Computed values

compound  symmetry  theory  remark  result
orthorhombic BaLaNi2Ru2Ge4  C222, no. 21  HSE06  -  volume per atom 19.0 Å³ per atom
orthorhombic In3AlAs3Sb  Pmm2, no. 25  SCAN  doubtful: the gap is so narrow that the bands may be inverted  direction-averaged hole mass mh (harmonic mean) 0.053 mₑ
orthorhombic NbRu5  Cmmm, no. 65  MACE-MPA-0 (machine-learned potential)  -  incompressibility 269 GPa
orthorhombic HfSi (hafnium monosilicide)  Cmcm, no. 63  r2SCAN+SOC  -  density of states within about 0.2 eV of the Fermi energy 0.229 states/eV per atom